Simulation summary

Crystal	Case	Functional	Remark	Isotropic hf interaction constant a of ⁶⁹Ga [MHz]	Anisotropic part (A∥ − a<sub>iso</sub>)/2 of the ⁶⁹Ga hyperfine interaction [MHz]
wurtzite GaN	Be<sub>Ga</sub>-B<sub>Ga</sub> complex, charge 0, spin 1/2, about Cs symmetry, nucleus: Ga with 4 N at 1.95 Å, 4.5 Å from the atom with the most spin, mean of 2 alike	HSE06	the isotropic part lacks core polarization	-4.66	0.45